Calculated properties

crystal & space group & functional & result \\
\hline
LiAgHgI4 & I-4 & r²SCAN+rVV10 shifted to the HSE06 gap & real part of the refractive index at 589 nm with the electric field perpendicular to c 2.30; refractive index n in the crystallographic c direction at λ = 589 nm 2.32 \\
PbCuAsS3 & Pmn21 & r²SCAN shifted to the HSE06 gap+SOC & RI at 589 nm (along a) 3.33; nb(589 nm) 3.51; refractive index n in the crystallographic c direction at λ = 589 nm 3.37 \\
CuAuS & Cmcm & r²SCAN shifted to the HSE06 gap & RI at 589 nm (along a) 2.98; nb(589 nm) 3.91; refractive index n in the crystallographic c direction at λ = 589 nm 3.58 \\
FrRbVSe3 & C2/m & r²SCAN+rVV10 shifted to the HSE06 gap & nb(589 nm) 2.04; refractive index at 589 nm in a direction 14° from the a axis 2.30; RI at 589 nm (51° from the c axis) 2.44 \\
Ba2CuGaS4 & P21/m & r²SCAN shifted to the HSE06 gap & nb(589 nm) 2.48; RI (589 nm, ⊥ bc plane) 2.51; refractive index n in the crystallographic c direction at λ = 589 nm 2.56 \\
KFe2Br8 & C2/m & r²SCAN+U+rVV10 shifted to the HSE06 gap & RI at 589 nm (along a) 1.81; nb(589 nm) 1.95; refractive index along c* at a wavelength of 589 nm 2.54 \\
K3IrO5 & P3121 & r²SCAN shifted to the HSE06 gap & real part of the refractive index at 589 nm with the electric field perpendicular to c 2.24; refractive index n in the crystallographic c direction at λ = 589 nm 2.16 \\
Gd2CuO4 & Cmce & r²SCAN shifted to the HSE06 gap & RI at 589 nm (along a) 2.00; nb(589 nm) 2.59; refractive index n in the crystallographic c direction at λ = 589 nm 2.59 \\
MnCr2VO6 & P1 & r²SCAN+U shifted to the HSE06 gap & RI at 589 nm (43° from the c axis) 2.91; RI at 589 nm (52° from the c axis) 3.21; refractive index at 589 nm in a direction 25° from the b axis 3.26 \\
CuMgGe2O6 & C2/c & r²SCAN shifted to the HSE06 gap & nb(589 nm) 1.78; refractive index at 589 nm in a direction 24° from the a axis 1.79; RI at 589 nm (38° from the c axis) 1.83 \\
PbLa2Br2 & P-3m1 & r²SCAN shifted to the HSE06 gap+SOC & real part of the refractive index at 589 nm with the electric field perpendicular to c 2.23; refractive index n in the crystallographic c direction at λ = 589 nm 3.17 \\
ordered KIn0.5Ga0.5F3 & R-3 & r²SCAN shifted to the HSE06 gap & real part of the refractive index at 589 nm with the electric field perpendicular to c 1.63; refractive index n in the crystallographic c direction at λ = 589 nm 1.66 \\
Li3Al3SiO8 & R-3m & r²SCAN shifted to the HSE06 gap & real part of the refractive index at 589 nm with the electric field perpendicular to c 1.68; refractive index n in the crystallographic c direction at λ = 589 nm 1.65 \\
PbAl2Cl8 & C2/c & r²SCAN shifted to the HSE06 gap+SOC & n(589 nm) nearly ⊥ ab 1.81; refractive index at 589 nm in a direction 5° from the a axis 1.82; nb(589 nm) 1.83 \\
Na3P & P63cm & r²SCAN shifted to the HSE06 gap & real part of the refractive index at 589 nm with the electric field perpendicular to c 2.85; refractive index n in the crystallographic c direction at λ = 589 nm 3.07 \\
BaSrOTe & Cmcm & r²SCAN+rVV10 shifted to the HSE06 gap & RI at 589 nm (along a) 2.30; nb(589 nm) 2.25; refractive index n in the crystallographic c direction at λ = 589 nm 2.31 \\
Rb3Nb6SBr17 & C2/c & r²SCAN+rVV10 shifted to the HSE06 gap & RI at 589 nm (43° from the c axis) 2.44; nb(589 nm) 2.88; refractive index at 589 nm in a direction 43° from the a axis 3.00 \\
Ag2BiGaS4 & Pmn21 & r²SCAN shifted to the HSE06 gap & RI at 589 nm (along a) 3.26; nb(589 nm) 2.71; refractive index n in the crystallographic c direction at λ = 589 nm 2.90 \\
Ac2ZnCoO6 & R-3 & r²SCAN+U shifted to the HSE06 gap & real part of the refractive index at 589 nm with the electric field perpendicular to c 2.77; refractive index n in the crystallographic c direction at λ = 589 nm 2.79 \\
Ca2PtPuO6 & C2/m & r²SCAN shifted to the HSE06 gap & refractive index at 589 nm nearly parallel to a* 2.42; RI at 589 nm (6° from the c axis) 2.89; nb(589 nm) 3.42 \\
Cs3LaAc2O6 & C2/m & r²SCAN shifted to the HSE06 gap & refractive index along c* at a wavelength of 589 nm 1.89; RI at 589 nm (along a) 1.95; nb(589 nm) 1.95 \\
Rb2Ge3Br8 & C2/m & r²SCAN+rVV10 shifted to the HSE06 gap & refractive index at 589 nm in a direction 8° from the a axis 2.12; nb(589 nm) 2.17; n(589 nm) nearly ⊥ ab 2.19 \\
BiCuO2 & R-3m & r²SCAN shifted to the HSE06 gap+SOC & real part of the refractive index at 589 nm with the electric field perpendicular to c 2.64; refractive index n in the crystallographic c direction at λ = 589 nm 2.43 \\
La2O2Te & I4/mmm & r²SCAN shifted to the HSE06 gap & real part of the refractive index at 589 nm with the electric field perpendicular to c 2.67; refractive index n in the crystallographic c direction at λ = 589 nm 2.47 \\
YbRe2O8 & P-3m1 & r²SCAN+rVV10 shifted to the HSE06 gap & real part of the refractive index at 589 nm with the electric field perpendicular to c 0.24; refractive index n in the crystallographic c direction at λ = 589 nm 1.49 \\
BaAgAuSe2 & Cmme & r²SCAN+rVV10 shifted to the HSE06 gap & RI at 589 nm (along a) 3.16; nb(589 nm) 3.79; refractive index n in the crystallographic c direction at λ = 589 nm 3.01 \\
Rb2PaS3 & C2/m & r²SCAN+rVV10 shifted to the HSE06 gap & refractive index along c* at a wavelength of 589 nm 2.05; nb(589 nm) 2.12; RI at 589 nm (along a) 2.13 \\
SrCaB5O9Cl·H2O & P1 & r²SCAN shifted to the HSE06 gap & refractive index at 589 nm in a direction 37° from the b axis 1.64; RI at 589 nm (50° from the c axis) 1.65; refractive index at 589 nm in a direction 22° from the a axis 1.68 \\
LiTlPo & P4/nmm & r²SCAN shifted to the HSE06 gap+SOC & real part of the refractive index at 589 nm with the electric field perpendicular to c 3.97; refractive index n in the crystallographic c direction at λ = 589 nm 4.32 \\
TiSi2O6 & Pbca & r²SCAN shifted to the HSE06 gap & RI at 589 nm (along a) 1.65; nb(589 nm) 1.71; refractive index n in the crystallographic c direction at λ = 589 nm 1.67 \\
C12H14AgN3O3S & Pc & r²SCAN+rVV10 shifted to the HSE06 gap & RI at 589 nm (4° from the c axis) 1.66; nb(589 nm) 1.92; refractive index at 589 nm nearly parallel to a* 2.05 \\
RbMgUBr6 & P-31c & r²SCAN+U shifted to the HSE06 gap & real part of the refractive index at 589 nm with the electric field perpendicular to c 1.80; refractive index n in the crystallographic c direction at λ = 589 nm 1.76 \\